Task: estimate the transition-state theory on HSE06-D3(BJ)//r²SCAN+rVV10 with a ωB97M-V cluster correction result for the etch step (*Ge)2(*GeH)Si(OH) + HF(g) + HF(g) → (*Ge)2(*GeH)SiF + HF(g) + H2O(g) (HF replacing OH, with a second HF as the proton's relay) on Si0.5Ge0.5(100), with OH on each dimer's Si and H on its Ge, on alternate sides of the row (at the Si that starts bonded to O at 1.66, Ge at 2.39, Ge at 2.39 and Ge at 2.46 Å, whose 1.66 Å bond breaks, 1.22 nm² cell) (remark: r2SCAN+rVV10 missed its lab check on barriers; one random arrangement of the alloy).
Answer: common logarithm of the rate coefficient in s⁻¹ for crossing the barrier from the adsorbed state at 25 °C -5.7, common logarithm of the rate coefficient in s⁻¹ for crossing the barrier from the adsorbed state at 250 °C 1.9 and common logarithm of the rate coefficient in s⁻¹ for crossing the barrier from the adsorbed state at 600 °C 5.9